sX-LDA gives Ge2P2Te5 [P-3m1] a calculated band gap of 0.35 eV.